Calculated properties

| compound | symmetry | system | functional | remark | result |
|---|---|---|---|---|---|
| Ag3 C6 K1 Rb2 | C2/m | - | GGA-PBEsol | doubtful | electron effective mass 0.64 mₑ |
| Au2 In1 Lu2 | P4/mbm | Cu_Au center, 1 in 12 | r2SCAN+rVV10 | - | ΔE_sub 1.12 eV |
| K1 Sc1 Se2(11-20) slab | R3m | 9.8 Å film | HSE12s | - | calculated energy band gap 2.52 eV |
| Ag1 Cu2 Ni1(1 0 0) slab | I4/mmm | 3.7 Å film | WC | doubtful: it includes the strain energy of another functional's geometry | surface energy σ 1.76 J/m2 |
| Al2 Au8 Mg1 | P-1 | Hg_Al center, 1 in 6 | HSE | - | near-Fermi-level density of states (DOS, window half-width ≈ 0.4 eV) 0.217 states/eV per atom |
| Co1 Pd1 V2(1 1 0) slab | P4/mmm | 7.4 Å film | WC | doubtful: it includes the strain energy of another functional's geometry | surface energy σ 2.66 J/m2 |
| TiClI2 | Cmcm | neutral I vacancy, 32-atom cell | r2SCAN+D3(BJ)-ATM | - | calculated highest occupied to lowest unoccupied eigenvalue gap 0.000 eV |
| Mo2V2S7Se | P3m1 | Cr substituting for Mo (site 1 of 2), 1 in 6 | rVV10 | - | near-Fermi-level density of states (DOS, window half-width ≈ 0.4 eV) 0.255 states/eV per atom; spin polarization near EF -32.21 %; cell spin magnetic moment 5.152 Bohr magnetons; maximum site-projected spin moment 0.779 Bohr magnetons |
| Ca1 F8 Li1 U1 | I-4 | - | HSE | - | calculated highest occupied to lowest unoccupied eigenvalue gap 3.480 eV; maximum site-projected spin moment 0.865 Bohr magnetons |
| Au1 La1 S1 Te1 | R-3m | - | LDA (VWN) | - | near-Fermi-level density of states (DOS, window half-width ≈ 0.2 eV) 0.030 states/eV per atom |
| La5P4Sb | C2/m | - | MACE-MPA-0 (machine-learned potential) | - | formation energy from the elements -1.51 eV per atom |
| C1 Hf6 Sn1 | R-3 | - | r²SCAN | - | average volume per atom 20.0 Å3/atom |